amorphous HfO2 with 6.7 F atoms/nm², surface Hf atom (bonded to 5 O and F, and to F of the adsorbate; 3.2 Å below the adsorbate-free surface's top heavy atom) beside reacted F2 (split into 2 × F (on Hf)), areal coverage of 0.84 per square nanometer; r2SCAN ΔSCF on r2SCAN+rVV10 geometries (remark: its lab check passed, but had no case like this; one small patch, and a learned potential made the glass; the surface is metastable, as it has a lower form; other products may be lower; less sure for a transition metal in a compound); ΔBE(Hf 4f7/2) vs. the substrate peak: 0.35 eV; initial-state part of BE(Hf 4f7/2) − BE(substrate Hf 4f7/2): 0.07 eV; Hf 4f7/2 core-level shift from the substrate line (final-state part only): 0.28 eV
chlorinated α-Al2O3(0001), with 5.1 terminal Cl and 5.1 bridging OH per nm², Hf atom (in C9H24HfN3; bonded to 3 N, and to 2 Cl and O of the surface) of the adsorbed product of the step O-H* + Hf(NEtMe)4 → O-Hf(NEtMe)3* + HNEtMe, coverage 0.73 per nm²; PBEsol ΔSCF on r2SCAN+rVV10 geometries (remark: not checked against measurements; the product may have lower forms; less sure for a transition metal in a compound); Hf 4f7/2 XPS chemical shift vs. Hf bonded to 4 N in TEMAHf vapor: 3.34 eV
hydroxylated bixbyite In2O3(111) substrate with 3.4 × 10¹⁴ bridging OH groups/cm², Hf atom (in C12H33HfN4; bonded to 4 N, and to O of the surface) of reacted Hf(NEtMe)4 (turned into C12H33HfN4 (with H from the slab, on O)), areal coverage of 0.56 per square nanometer; HSE06 ΔSCF on r2SCAN+rVV10 geometries (remark: not checked against measurements; other products may be lower; less sure for a transition metal in a compound); Hf 4f7/2 XPS chemical shift vs. Hf bonded to 4 N in TEMAHf vapor: 0.27 eV
pristine GaAs (110) facet, Hf atom (bonded to 3 N and 5 C) of intact adsorbed HfCp(NMe2)3, areal coverage of 0.74 per square nanometer; HSE06 ΔSCF on r2SCAN+rVV10 geometries (remark: not checked against measurements; less sure for a transition metal in a compound); binding-energy shift of the Hf 4f7/2 photoemission line relative to the Hf site bonded to 3 N and 5 C in the gas-phase HfCp(NMe2)3 precursor: 0.60 eV